Crystal & Case & Theory & Work function [eV] \\
\hline
NbAsP & (100)-oriented film, thickness ≈ 8 Å, indices referred to the ordered cell, Si substituted for the outermost As & DFT-r2SCAN & 3.94 \\